Simulation summary

| formula | symmetry | system | method | remark | result |
|---|---|---|---|---|---|
| clean W(110) | - | reaction Ru(PhEt)(Et-chd) → C16H21Ru* + H* (by C-H scission; Ru(PhEt)(Et-chd) = (1-ethyl-1,4-cyclohexadiene)(ethylbenzene)ruthenium), 1.13 nm² cell | rev-vdW-DF2//r²SCAN+rVV10 | r2SCAN+rVV10 missed its lab check on barriers; crowded by its periodic images; the adsorbed molecule has a nearly broken bond | barrier height measured from the adsorbed state 0.33 eV |
| ordered Ge0.25Si0.75 | P-4m2 | Pt_Ge, an ordered alloy | G0W0 from r²SCAN + r²SCAN relaxation energies | spin-orbit coupling matters here, and is left out; less sure for a partly filled d or f shell; not converged with the cell's size; not checked against measurements | (0/+1) CTL above the VBM 0.27 eV |
| gaseous GaF3(PMe3)⁻ | - | doublet, in loosely held pieces, anion of: trifluoro(trimethylphosphine)gallium | ωB97X-D3(BJ) | - | zero-point energy 3.250 eV |
| the fourth transition state in the aqueous oxidation of the Ge-Si bond of Ge(SiH3)(OH)2-SiH3 (a cluster model of SiGe) by HO2⁻ | - | 2 further explicit waters, etchant at 1 mol/L, multistep oxidation; at this point: Ge-O forms and O-O breaks | ωB97M-V/SMD//B3LYP-D4 | - | Wiberg index of the scissile Ge–Si bond to the leaving group 0.37; IAO atomic charge at the Ge centre 0.60 e; IAO-derived partial atomic charge on the Si being displaced 0.84 e; Ge-O WBO (bond being formed) 0.15 |
| brookite TiO2(100) (Pbca, free-standing slab, 6 cation layers) | - | indexed on a 9.2 × 5.4 × 5.1 Å cell, with 1 HF taken up on each face per 28 Å² cell | one-shot HSE06 on r²SCAN+rVV10 orbitals and geometries | not checked against measurements; sensitive to the arrangement of H; one-shot gaps come out too wide in this compound; the k-mesh can miss a band edge | depth of the conduction band minimum below the vacuum level, averaged over both faces 4.64 eV; calculated energy band gap (counting any surface states) 4.30 eV |
| gas-phase reaction Si(OMe)4 + H2S → Si(OMe)3(SH) + MeOH | - | - | CCSD(T)//PBE0-D3(BJ) | not checked against measurements; the barrier from the reactants' complex may be much higher | one-step enthalpic barrier at 298 K, measured from the isolated reactants 131.5 kJ/mol |
| ZrO2:La,Ce (P21/c monoclinic), La on 12.5% and Ce on 6.25% of cation sites, compensating vacancies on 3.12% of O sites | - | stress-free, one quasi-random Zr26La4Ce2O62 cell | DFT (LDA) | not checked against measurements | tr(ε∞)/3 5.33 |
| the third transition state in the aqueous cleavage of the Hf-O bond of Hf(OH)3-OSi(OH)3 (a cluster model of a silicate of Hf) by F⁻ | - | 3 further explicit waters, etchant at 1 mol/L, a path on which the metal first binds the new group; at this point: Hf-O breaks | B3LYP-D4/C-PCM | - | Hf–O(leaving group) distance 3.377 Å; magnitude of the imaginary vibrational frequency 37 cm^-1 |
| H-terminated Si(111) (one H per surface Si atom) | - | etch step (*Si)GeH2(OH) + H2O(g) → *SiH + GeH2(OH)2(g) (H2O breaking the last Ge-Si back bond), 1.15 nm² cell | HSE06-D3(BJ)//r²SCAN+rVV10 with a CCSD(T) cluster correction | not checked against measurements; the reference surface relaxed to a lower form | adsorption energy E_ads before reaction (negative = exothermic) -0.33 eV; E(separated products) − E(separated reactants) 0.17 eV; ΔE (separated reactants → adsorbed products) -0.04 eV; desorption energy of the gas-phase product 0.21 eV |
| wurtzite beryllium oxide | P63mc | Li_i, with the pure elements as reservoirs | hybrid DFT (HSE06) | a lower state may be missing; not checked against measurements | E_form (EF at midgap) 2.16 eV; favoured charge state with the Fermi energy at the middle of the band gap 1 e; formation energy in the +1 charge state with the Fermi level at the valence band maximum -2.63 eV; formation energy in the 0 charge state with the Fermi level at the valence band maximum 5.90 eV |
| β-silicon nitride | - | O_N, on the N site with 3 Si neighbours at a mean 1.74 Å, net spin 1 μB at charge -2 and 0 μB at charge -3, in a metastable form at charge -2 | HISS | it has rearranged away from the named sites; one charge is never the lowest (negative U); such values missed their lab check | vertical emission energy for radiative capture of an electron by the defect in charge state -2 1.42 eV; vertical photoionization energy for electron emission from charge state -3 3.47 eV; vertical emission energy for radiative hole capture at charge state -3 3.15 eV; vertical excitation energy from the VBM to the defect level, initial charge state -2 5.21 eV |
| elementary step AlCl2* + * → AlCl* + Cl* on Mo(321) | - | - | optB88-vdW//rev-vdW-DF2 | this method puts whole depositions too far uphill | reaction energy for separately adsorbed reactants and products -0.81 eV |
| hydrogen–vacancy complex (one H in V_O) in low-density amorphous InGaZnO4 with ρ = 4.75 g/cm³ | - | mean over 3 sites with 1 In + 1 Ga + 1 Zn around the site | hybrid DFT (HSE06) | a learned potential made the glass; not checked against measurements; leaves out levels buried in the valence band; some of its traps are shallow in r2SCAN, and may ionise in a larger cell | occupied defect Kohn–Sham eigenvalue relative to the CBM, charge -1 -0.75 eV |
| gas-phase reaction PH2(NEtMe) → PH2(NHMe) + C2H4 | - | - | transition-state theory on ωB97M-V//PBE0-D3(BJ) | not checked against measurements | log10 k∞ (s⁻¹) at 200 °C -18.9; log10 k∞ (s⁻¹) at 300 °C -13.3; log10 k∞ (s⁻¹) at 400 °C -9.3 |
| fluorinated rutile SnO2(110), with 9.3 F per nm² | - | reaction Sn* + 4 F* + 2 SiCl4(g) → Sn vacancy + SnF2Cl2(g) + 2 SiFCl3(g) at a top Sn atom (originally bonded to 5 O and 1 F), 1.29 nm² cell | r²SCAN+rVV10 | this method missed its lab check on which materials etch; sensitive to the slab's thickness | overall energy of reaction per atom etched 4.08 eV |
| monolayer MoSe2 on a polar monolayer of α-In2Se3-type In2S3 | - | 2×2 on √3×√3 cells, rotated by 30°, the polar layer strained to fit, as the polar layer's dipole switches from away from MoSe2 to toward it | HSE06-D3(BJ) on r²SCAN+rVV10 geometries | not checked against measurements | change in total energy per unit area 1.17 meV/Å^2 |